{"formula": "antipolar orthorhombic (Pbca) Hf0.5Zr0.5O2 with Sb on 6.25% of the cation sites and compensating vacancies on 1.56% of the O sites", "case": "stress-free, one quasi-random Hf15Zr15Sb2O63 cell", "xc": "r²SCAN+rVV10", "remark": "not checked against measurements", "relative energy (polar Pca2_1 phase = 0) [meV per formula unit]": -4.9}
{"formula": "t-HfO2:Fe (P42/nmc) with 18.8% Fe on the cation sublattice and 4.69% charge-compensating V_O on the O sublattice", "case": "0 GPa, Hf26Fe6O61 quasirandom supercell, single configuration", "xc": "r²SCAN", "remark": "the same calculation in r2SCAN+rVV10 missed its lab check; the tetragonal cell is distorted, and is tetragonal only on average", "relative energy (polar Pca2_1 phase = 0) [meV per formula unit]": -17.7}